Computed values

GGA-PBEsol run on NiCdPd₁₀ in C2/m, monoclinic finished: energy of mixing from Pd5Ni and Pd5Cd in the C2/m structure = 7.936 meV/atom, Poisson's ratio (Hill average) = 0.360, longitudinal speed of sound in a polycrystal = 4.786 km/s, transverse speed of sound in a polycrystal = 2.236 km/s, elastic Debye temperature = 306.9 K